Calculations on N2H4 on the clean Ti-terminated TiN(111) surface (molecularly adsorbed at 1.08 per nm²) with r²SCAN+rVV10 (remark: the slab's magnetism is unchecked; the slab's magnetism is probably much exaggerated; at best metastable, as a reacted form is lower in r2SCAN+rVV10) yield a min. d(N–Ti), adsorbate N to surface Ti of 2.22 angstrom, a largest change in d(N–N) from the free to the adsorbed molecule of 0.058 angstrom and a largest Δd(N-H) on adsorption of 0.025 angstrom.